{"compound": "Ba₂CaO₃", "space_group": "C2/c", "system": "+2.4% shear strain between [001] and [010]", "method": "r2SCAN meta-GGA", "static relative permittivity": 23}
{"compound": "Cu₄TiTe₄", "space_group": "I4̄2m", "system": "-0.75% uniaxial strain along [110]", "method": "DFT (PBEsol)", "remark": "doubtful", "static relative permittivity": 14}